a (001)-oriented MnSiTb surface [P4/nmm] was studied in r²SCAN, where its surface energy equals 1.03 J/m². a (031)-oriented Ag2AsRbS4 surface [I222] was studied in r2SCAN+rVV10, where its surface energy equals 0.36 J/m². a (211)-oriented Ag4CdGd surface [F-43m] was studied in r²SCAN, where its surface energy equals 1.09 J/m². Within r²SCAN, a (01-18)-oriented ordered In0.5Ga0.5As0.5P0.5 surface [R3m] is found to have a surface energy of 0.61 J/m².